Simulation summary

| Crystal | Space group | Case | Method | Computed minimum vertical band gap [eV] |
|---|---|---|---|---|
| PtCa4O6 | R-3c, No. 167 | - | HSE06@PBE | 4.196 |
| InSc6YN8 | Pmm2, No. 25 | (001) in-plane biaxial strain of +0.75% | DFT-LDA | 0.250 |